DFT results

| Compound | Space group | System | Method | Remark | Result |
|---|---|---|---|---|---|
| TiCoGe | No. 62 | - | r2SCAN meta-GGA | - | average DOS within approximately ±0.4 eV of the Fermi level 0.704 states/eV per atom |
| Ag$_2$Cu$_2$Al$_3$ | No. 160 | point defect $\mathrm{Co_{Cu}}$ (next to 6 Al and 6 Cu), 1-in-8 replacement | r²SCAN+rVV10 | - | average DOS within approximately ±0.4 eV of the Fermi level 0.325 states/eV per atom |
| YRuAl11 | P-1 | - | DFT (PBEsol) | - | average DOS within approximately ±0.4 eV of the Fermi level 0.417 states/eV per atom |
| metallic lead | No. 141 | - | DFT (PBEsol) | - | average DOS within approximately ±0.4 eV of the Fermi level 0.574 states/eV per atom |
| HfZr4Ag | P4/mmm | - | DFT-LDA | - | average DOS within approximately ±0.4 eV of the Fermi level 1.137 states/eV per atom |
| Fe$_8$Co$_7$Ni | No. 139 | neutral point defect $\mathrm{Ni_{Co}}$ (site 3 of 4), simulation box of 32 atoms | r2SCAN meta-GGA | - | average DOS within approximately ±0.4 eV of the Fermi level 0.627 states/eV per atom; DOS spin polarization near E$_F$ -57.85 %; total spin moment per cell 74.38 Bohr magnetons; largest on-site spin moment 3.111 Bohr magnetons |
| Y$_2$Pt$_2$Bi | No. 127 | point defect $\mathrm{Hf_{Y}}$, 1-in-12 replacement | r2SCAN meta-GGA | doubtful | average DOS within approximately ±0.4 eV of the Fermi level 0.393 states/eV per atom |
| TiRuPtAl | P4mm | - | GAM | - | average DOS within approximately ±0.4 eV of the Fermi level 0.641 states/eV per atom |
| Zr$_3$Ti$_4$NiSi$_8$ | No. 6 | - | r2SCAN meta-GGA | doubtful: the average over energy may be far from the value at the Fermi level itself, and can even change the other way | average DOS within approximately ±0.4 eV of the Fermi level 0.446 states/eV per atom |
| Mg$_3$TiZn$_8$ | No. 156 | point defect $\mathrm{In_{Mg}}$ (next to 4 Mg and 12 Zn), 1-in-9 replacement | HSE06 hybrid DFT | - | average DOS within approximately ±0.4 eV of the Fermi level 0.358 states/eV per atom |
| MnRhPt$_6$ | No. 139 | point defect $\mathrm{Ag_{Rh}}$, 1-in-4 replacement | r2SCAN meta-GGA | doubtful | average DOS within approximately ±0.4 eV of the Fermi level 0.976 states/eV per atom; largest on-site spin moment 4.120 Bohr magnetons |
| titanium sesquioxide | No. 71 | point defect $\mathrm{P_{O}}$ (site 1 of 2), 1-in-27 replacement | DFT-LDA | - | average DOS within approximately ±0.4 eV of the Fermi level 0.548 states/eV per atom |
| Mg$_{15}$Si | No. 187 | - | optB88-vdW | - | average DOS within approximately ±0.4 eV of the Fermi level 0.405 states/eV per atom |
| Ti$_2$ZnAl | No. 123 | neutral point defect $\mathrm{V_{Ti}}$, simulation box of 32 atoms | HSE06 hybrid DFT | - | average DOS within approximately ±0.4 eV of the Fermi level 0.633 states/eV per atom |
| trinickel silicide | No. 221 | - | r2SCAN meta-GGA | - | average DOS within approximately ±0.4 eV of the Fermi level 0.595 states/eV per atom |
| ZrTaAlC | No. 186 | point defect $\mathrm{O_{C}}$, 12.5% O doping | r2SCAN meta-GGA | - | average DOS within approximately ±0.4 eV of the Fermi level 0.324 states/eV per atom |
| CoRh$_7$Al$_8$ | No. 139 | close dopant pair | DFT (PBEsol) | - | average DOS within approximately ±0.4 eV of the Fermi level 0.352 states/eV per atom; pair interaction energy (negative = attractive) -0.046 eV |
| Ba6O5F | C2/m | As substituting for O (site 2 of 3), 1 in 15 | r2SCAN meta-GGA | - | average DOS within approximately ±0.4 eV of the Fermi level 0.159 states/eV per atom |
| MoCoGe | No. 62 | - | HSE06 hybrid DFT | - | average DOS within approximately ±0.4 eV of the Fermi level 0.570 states/eV per atom |
| CsCl-type nickel monoaluminide | - | point defect $\mathrm{Pd_{Al}}$, 1-in-16 replacement | TM | - | average DOS within approximately ±0.4 eV of the Fermi level 0.469 states/eV per atom |
| Sn$_5$Se$_7$ | No. 12 | - | HSE06 hybrid DFT | doubtful | average DOS within approximately ±0.4 eV of the Fermi level 0.155 states/eV per atom |
| BaAgAl$_3$ | No. 107 | neutral point defect $\mathrm{Ag_{Al}}$ (5-fold site), simulation box of 25 atoms | HSE06 hybrid DFT | - | average DOS within approximately ±0.4 eV of the Fermi level 0.355 states/eV per atom |
| La$_4$PtSeS$_2$ | No. 10 | - | r²SCAN+SOC | - | average DOS within approximately ±0.4 eV of the Fermi level 0.641 states/eV per atom |
| AgCu$_2$SbSe$_4$ | No. 121 | point defect $\mathrm{Si_{Sb}}$, 1-in-4 replacement | HSE06 hybrid DFT | - | average DOS within approximately ±0.4 eV of the Fermi level 0.288 states/eV per atom |